First-principles data

Compound; Symmetry; System; Functional; Ionization energy [eV]
Cu₂MgO₃(100) slab; Pmmn; outermost layer Cu₂MgO₃, subsurface Cu₂MgO₃, from the bulk band edges; DFT-r2SCAN; 5.08
cotunnite-type calcium hydride(101) slab; -; outermost layer CaH, subsurface H, from the bulk band edges; DFT-r2SCAN; 4.49
BaGa2O(BO3)2; R32; (10-14) surface, ending in O over Ga, O and O, from the bulk band edges; DFT-HSE06; 7.21
Sr3Mn2O7; I4/mmm; (001) surface, ending in O over Sr, from the bulk band edges; r2SCAN+U; 3.65
C₃H₅LiO₄(112̄) slab; P2₁/c; outermost layer H (out of Li₂H₅CO), subsurface Li₂H₄CO (out of Li₂H₅CO) and HO₃, from the bulk band edges; r2SCAN+rVV10; 6.75
CrOF(001) slab; Pmmn; outermost layer F, subsurface Cr, from the bulk band edges; r2SCAN+U+rVV10; 7.41
NaFe(SO₄)F·2H₂O(001) slab; P2₁/m; outermost layer O, subsurface O and 2 H, from the bulk band edges; DFT-HSE06; 5.90
MgZnSe₂(101) slab; I4̄2d; outermost layer a half-occupied layer of Se, subsurface Zn, from the bulk band edges; r2SCAN+rVV10; 6.99
LiMg2RuH7; P63/mmc; (0001) surface, ending in 3 H over Mg, from the bulk band edges; DFT-r2SCAN; 5.61
Sc2GeTe4; C2/m; (100) surface, ending in half a plane of Ge over Te, from the bulk band edges; r2SCAN+rVV10; 4.87
tetragonal lanthanum oxyfluoride(001) slab; -; outermost layer a half-occupied layer of F, subsurface La, from the bulk band edges; DFT-HSE06; 7.62
MgMnGa₄Se₈(102) slab; P4̄; outermost layer MgGa₂Se₃, subsurface Se, from the bulk band edges; DFT-HSE06; 6.59